Simulation summary

- cesium cobalt trichloride (P63/mmc, No. 194): r2SCAN+U+rVV10 density 3.74 g/cm³, energy above competing phases -23 meV/atom
- Zr2CCl2 (P-3m1, No. 164): r2SCAN+rVV10 density 4.81 g/cm³, energy above competing phases -127 meV/atom, cohesive energy 6.25 eV/atom, states at Fermi level 0.28 per eV per atom
- Sc2IrGe2 (C2/m, No. 12): DFT-r2SCAN density 7.83 g/cm³, energy above competing phases 25 meV/atom, cohesive energy 5.54 eV/atom, states at Fermi level 0.41 per eV per atom
- CsWCl5 (P4/m, No. 83): r2SCAN+U density 3.54 g/cm³, energy above competing phases 86 meV/atom
- Mg8Mn3O11 (R-3m, No. 166): r2SCAN+U density 4.14 g/cm³, energy above competing phases 14 meV/atom
- 1T-chromium diselenide: r2SCAN+rVV10 density 5.74 g/cm³, energy above competing phases 43 meV/atom, cohesive energy 3.70 eV/atom, states at Fermi level 0.49 per eV per atom
- Fe2NiN (C2221): DFT-r2SCAN density 7.44 g/cm³, energy above competing phases 108 meV/atom, cohesive energy 4.71 eV/atom, states at Fermi level 0.48 per eV per atom
- Ca2Co2GeC (Immm, No. 71): DFT-r2SCAN density 4.51 g/cm³, energy above competing phases 72 meV/atom, cohesive energy 4.48 eV/atom, states at Fermi level 0.23 per eV per atom
- BaCo4SnO7 (I-4, No. 82): r2SCAN+U density 5.98 g/cm³, energy above competing phases 14 meV/atom
- molybdenum sesquioxide (R-3c, No. 167): r2SCAN+U density 6.62 g/cm³, energy above competing phases -79 meV/atom
- CsSi2O3N (Imma, No. 74): r2SCAN+rVV10 density 3.89 g/cm³, energy above competing phases -21 meV/atom, cohesive energy 5.87 eV/atom
- ReFeAl2 (P4/nmm): DFT-r2SCAN density 9.39 g/cm³, cohesive energy 5.08 eV/atom, states at Fermi level 0.49 per eV per atom
- RbNa2I3 (P-3m1): DFT-PBE density 3.54 g/cm³, energy above competing phases 18 meV/atom, cohesive energy 2.49 eV/atom
- potassium nonachlorodimolybdate(III) (P63/m, No. 176): r2SCAN+rVV10 density 2.93 g/cm³, energy above competing phases -13 meV/atom, cohesive energy 3.65 eV/atom
- (C4H6O2)(Br2) (P21/c): r2SCAN+D4 density 2.00 g/cm³, energy above competing phases 281 meV/atom
- Mn3Ru (Cmcm, No. 63): DFT-r2SCAN density 7.95 g/cm³, energy above competing phases 19 meV/atom, cohesive energy 4.13 eV/atom, states at Fermi level 0.62 per eV per atom
- Y2GaAl7 (C2/m, No. 12): DFT-r2SCAN density 3.85 g/cm³, energy above competing phases 26 meV/atom, cohesive energy 3.99 eV/atom, states at Fermi level 0.26 per eV per atom
- NaNiMn2O6 (Cm): DFT-PBE density 4.04 g/cm³, cohesive energy 4.71 eV/atom
- LiV3O4 (Pmmm, No. 47): r2SCAN+U density 4.95 g/cm³, energy above competing phases 6 meV/atom, states at Fermi level 0.18 per eV per atom
- Pb3Bi2Te6 (R-3m): r2SCAN+rVV10 density 7.90 g/cm³, energy above competing phases 4 meV/atom, cohesive energy 3.06 eV/atom
- PdCrO2 (R-3m): r2SCAN+U density 7.03 g/cm³, energy above competing phases -18 meV/atom, states at Fermi level 0.13 per eV per atom
- MgCuBe (Imma, No. 74): DFT-PBE density 4.14 g/cm³, energy above competing phases 36 meV/atom, cohesive energy 3.01 eV/atom, states at Fermi level 0.28 per eV per atom
- perovskite BaUS3: DFT-r2SCAN density 5.49 g/cm³, energy above competing phases -14 meV/atom, cohesive energy 5.41 eV/atom; vs measured: density = 5.6 g/cm³ (GdFeO3 type, X-ray density, X-ray powder diffraction)
- LiTmIr2 (Fm-3m): DFT-PBE density 14.31 g/cm³, energy above competing phases 261 meV/atom, states at Fermi level 0.40 per eV per atom